First-principles data

At the r²SCAN level, monoclinic Ba2ZnAsSb (space group P21/m) shows a directionally averaged hole effective mass (harmonic mean) of 0.215 m₀.
At the PBEsol level, a neutral Cr vacancy defect in monoclinic Ca2CrNbO6 (space group P21/c) (supercell size: 40 atoms) (remark: not the ground state) shows a total magnetization of the cell of 6 μB and a maximum atom-resolved spin moment of 1.769 μB.
According to LDA, the (100) surface plane of tetragonal In2GaTe3 (space group I4/mmm) (4.3 Å thick) has a density of states N(E) averaged over approximately EF ± 0.2 eV of 0.413 states/eV per atom.
According to mBEEF, a Sn-on-Ga substitution (site 2 of 2) in trigonal GaAl3As4 (space group P3m1) (x_Sn = 25%) (remark: doubtful: the moment doesn't fit the electron count, so bands are partly filled on this k-mesh) has a total magnetization of the cell of 0.714 μB and a maximum atom-resolved spin moment of 0.134 μB.
According to HSE06, the (010) surface of Si2GeSn (space group Fmm2) (19.4 Å film, hydrogen-capped) has an ionization potential of 4.52 eV.
At the r²SCAN level, a Nb-on-vanadium substitution in orthorhombic Rb2VAs2 (space group Ibam) (site fraction 1/6) shows a total magnetization of the cell of 6 μB and a maximum atom-resolved spin moment of 1.592 μB.
According to r2SCAN+D3(BJ), the (001) surface of Sc2Se3 (space group Fddd) (22.8 Å film) has an electron affinity χ of 4.35 eV.
According to PET-MAD-S 1.6 (machine-learned potential), Mg3Zn2Cd4Se9 (space group Cm) has an incompressibility of 51 GPa.
According to PBEsol, monoclinic Li3Lu3SeS5 (space group Cm) has a total (electronic + ionic) dielectric constant of 18.1.
At the PBEsol level, a neutral Ni vacancy defect in monoclinic Co5NiAgCu (space group P2) (32 atoms per supercell, pure elements as reference) shows a defect formation energy of 1.35 eV.
According to r²SCAN, the (11-20) surface plane of trigonal Au2Zn3 (space group P-3m1) (8.6 Å thick) (remark: doubtful) has a density of states N(E) averaged over approximately EF ± 0.2 eV of 0.292 states/eV per atom.
According to HSE12s, the (100) surface plane of orthorhombic Ti2VO6 (space group Pnnm) (4.7 Å thick) has a calculated band gap of 3.00 eV.
According to TM, tetragonal Ir3Pt (space group I4/mmm) has a density of states N(E) averaged over approximately EF ± 0.4 eV of 1.098 states/eV per atom.
At the LDA level, a P-on-As substitution (site 1 of 3) in trigonal In2Al4As3Sb3 (space group P3m1) (site fraction 1/9) shows a calculated energy separation between the highest filled and lowest empty states of 0.000 eV.
According to PBEsol, hexagonal CaNi2 (space group P63/mmc) has an a-axis lattice constant of 4.988 Å and a c-axis lattice parameter of 8.234 Å.
At the LDA level, the (110) surface plane of cubic MgHfNiZn (space group F-43m) (6.7 Å thick) shows a density of states N(E) averaged over approximately EF ± 0.2 eV of 0.839 states/eV per atom.
At the r²SCAN level, the (110) surface of BaCuMnSe3 (space group Cmcm) (7.6 Å film) shows a surface energy of 0.36 J/m2.
At the r²SCAN level, a neutral Y vacancy defect (site 1 of 2) in monoclinic CaY2HfAs4 (space group P2/m) (32 atoms per supercell, pure elements as reference) shows a defect formation energy of 5.87 eV.
At the LDA level, the (101) surface of RhPt (space group P4/nmm) (10.2 Å film) (remark: doubtful: it includes the strain energy of another functional's geometry) shows a surface energy of 2.73 J/m2.
According to LDA, the (100) surface plane of orthorhombic Sr2CdAs2 (space group Cmc21) (8.8 Å thick) has an electron affinity χ of 3.15 eV.
According to r²SCAN, a Mn-on-Cu substitution in wurtz-stannite MgCu2SiS4 (site fraction 1/8) has a total magnetization of the cell of 4 μB and a maximum atom-resolved spin moment of 3.656 μB.
According to AM05, the (11-20) surface plane of hexagonal ScInS2 (space group P63/mmc) (9.2 Å thick) has an electron affinity χ of 2.87 eV.
At the HSE06 level, the (311) surface plane of L12 Ni3Fe (space group Pm-3m) (5.3 Å thick) (remark: doubtful: the run may have ended in a false, metastable or unconverged electronic or spin state) shows a magnetic moment per atom of 1.42 μ_B/atom.
At the LDA level, the (100) surface of SrMgSi (space group Pnma) (15.5 Å film) (remark: doubtful: it includes the strain energy of another functional's geometry) shows a surface energy of 1.19 J/m2.